Calculated properties

DFT-HSE06 gives a HfNH(110) slab (F$\bar{4}$3m, no. 216) (10.4-Å-thick slab) a CBM depth below vacuum of 2.20 eV. DFT-PBEsol predicts that an atomically thin sheet of ZrTeS$_{4}$ has a CBM depth below vacuum of 4.80 eV. DFT-r2SCAN predicts that a CdHg$_{4}$S$_{2}$Se$_{3}$(100) slab (I$\bar{4}$m2, no. 119) (6.4-Å-thick slab) has a CBM depth below vacuum of 4.54 eV. DFT-HSE06 predicts that an atomically thin sheet of ordered W$_{0.5}$Mo$_{0.5}$Te$_{2}$ (Cmm2, no. 35) (2L) has a CBM depth below vacuum of 3.63 eV.